Calculated properties

## C14H14MnN10 in P21/c
r2SCAN+rVV10 results
CBM effective mass: 3.10 m_0

## ordered K₁.₅Na₀.₅TcO₄ in C2/m
r2SCAN meta-GGA results
CBM effective mass: 7.10 m_0

## YEuSi₂O₇ in C2
r2SCAN meta-GGA results
CBM effective mass: 12.00 m_0

## PtP2S6 in C2
r2SCAN+rVV10 results
CBM effective mass: 1.00 m_0

## C12H15Br3 in P-1
r2SCAN+rVV10 results
CBM effective mass: 3.00 m_0

## HgYRbTe₃ in Cmcm
r2SCAN+rVV10 results
CBM effective mass: 0.30 m_0

## Fe₂Y₂Ba₄O₁₁ in Pmc2₁
r2SCAN+U results
CBM effective mass: 7.00 m_0

## HfNpCe₂N₆ in P2₁/c
r2SCAN meta-GGA results
CBM effective mass: 46.00 m_0

## DyGdS₂Br₂ in Pmm2
r2SCAN+rVV10 results
CBM effective mass: 6.70 m_0

## Ba2Ag2TeSeF2 in P4mm
r2SCAN meta-GGA results
CBM effective mass: 0.35 m_0

## RhCuK₂Cl₆ in Fm3̄m
r2SCAN meta-GGA results
CBM effective mass: 0.47 m_0

## C₆H₆BClO₂ in P2₁/c
r2SCAN+rVV10 results
CBM effective mass: 3.70 m_0